Computed values

Within DFT-r2SCAN, an orthorhombic BaSbF5(010) slab (space group Pbcm) (outermost layer 2 F, subsurface Sb) is found to have a γ_surf of 0.26 J/m2. Cl on the O site in monoclinic Ag2Ti4O9 (space group C2/m) (Wyckoff site 4i, x = 0.48, y = 0, z = 0.14) was studied in r2SCAN with HSE06 band edges, where its no-phonon line energy for hole trapping by the defect in charge state 0 equals 2.36 eV, its relaxation energy for hole capture in charge state 0 equals 0.55 eV, its ⟨ħω⟩ (h⁺ capture, initial q = 0) equals 82 meV, its lower bound on the electron–phonon coupling strength (Huang–Rhys S) for hole capture at defect charge 0 equals 6.7, its classical NMP hole-capture barrier (initial charge state 0) equals 1.49 eV and its luminescence band maximum for radiative capture of a hole by the defect with charge 0 equals 1.81 eV. The Mo self-interstitial in monoclinic BaMo3O10 (barium trimolybdate) (space group P2_1/c) was studied in DD-RSH-CAM, where its transition level ε(+6/+5) measured from the VBM equals 1.76 eV and its transition level ε(+6/+5) measured down from the CBM equals 3.19 eV. Within r2SCAN with HSE06 band edges, Nb on the Si site in monoclinic Zn2Si2As3P (space group C2) is found to have a transition level ε(+1/0) measured from the VBM of 0.52 eV, a transition level ε(+1/0) measured down from the CBM of 1.27 eV, a transition level ε(0/-1) measured from the VBM of 1.25 eV and a transition level ε(0/-1) measured down from the CBM of 0.54 eV. Mg on the Y site in monoclinic YCuSe2 (space group P2/m) (1a site at x = 0, y = 0, z = 0, growth conditions giving the lowest defect formation energy) was studied in r2SCAN with HSE06 band edges, where its formation energy (charge 0, Fermi level at VBM) equals 1.13 eV and its formation energy (charge -1, Fermi level at VBM) equals 1.16 eV. Within DFT-HSE06, interstitial C in B-Ta2O5 (space group C2/c) is found to have a transition level ε(+4/+2) measured from the VBM of 3.21 eV, a transition level ε(+4/+2) measured down from the CBM of 1.49 eV, a transition level ε(+2/0) measured from the VBM of 3.45 eV, a transition level ε(+2/0) measured down from the CBM of 1.25 eV, a transition level ε(0/-1) measured from the VBM of 3.93 eV and a transition level ε(0/-1) measured down from the CBM of 0.78 eV. A neutral O vacancy in Ti3O (space group P312) (site 2g at 0 0 0.33, O-rich) was studied in DFT-r2SCAN, where its E_f equals 6.00 eV. a tetragonal Hf2In(101) slab (space group I4/mmm) (outermost layer half a layer of In, subsurface Hf) was studied in DFT-r2SCAN, where its work function equals 3.94 eV. Within r2SCAN+rVV10 with HSE06 band edges, interstitial H in 1T-HfS2 (space group P-3m1) (in the growth that favours it most) is found to have a ΔHf (EF = E_VBM + Eg/2) of 0.97 eV. a hexagonal BaSrNi4Ge2(0001) slab (space group P-6m2) (outermost layer half a layer of Ba, subsurface Ni) was studied in DFT-r2SCAN, where its half the trace of the surface stress tensor (tensile positive) equals 0.7 N/m. Within DFT-HSE06, a vacancy–Al defect pair (v_O–Al_Zn) in monoclinic InGaZnO4 (indium gallium zinc oxide) (space group P2/m) (chemically ordered alloy) is found to have an E_bind for EF at the VBM (positive means attraction) of -0.85 eV, an E_bind for EF at midgap (positive means attraction) of -0.85 eV, an E_bind for EF at the CBM (positive means attraction) of -0.42 eV and an E_bind for neutral pair from neutral constituents (positive means attraction) of -0.42 eV. Within DFT-HSE06, a triclinic C10H8N14Zn(1-10) slab (space group P-1) (outermost layer N, subsurface half a layer of H, N (out of CN), CH (out of ZnC2H2N3), N, 2 C (out of C2N), N, N (out of C2N), C, H, ZnCHN3 (out of ZnC2H2N3), H, N, C (out of CN), half a layer of H, HN4, C, C and CH, from the bulk band edges) is found to have a CBM depth below vacuum of 2.35 eV. Within r2SCAN with HSE06 band edges, Zn in an interstitial position in alpha-aluminium oxide (space group R-3c) (remark: further charges may be stable) is found to have an emission linewidth at 300 K for hole capture by the 0 charge state of 0.87 eV. Within DFT-r2SCAN, dilute-limit Sb incorporation in hexagonal palladium monotelluride (remark: it replaces Te) is found to have a heat of solution ΔH_sol at the solubility limit of -0.03 eV and a volume difference relative to the pure host of -1.8 Å³ per solute atom. Within r2SCAN+rVV10 with HSE06 band edges, As vacancy in As2Se2S (space group C2/m) (site 4i at 0.11 0 0.42, in the growth that favours it most) (remark: further charges may be stable) is found to have a ΔHf (EF = E_VBM + Eg/2) of 0.24 eV. monoclinic Ag4P2S7 (space group C2/c) was studied in DFT-r2SCAN, where its first-neighbor distance r(P–S) equals 2.01 angstrom and its first-neighbor distance r(Ag–S) equals 2.54 angstrom.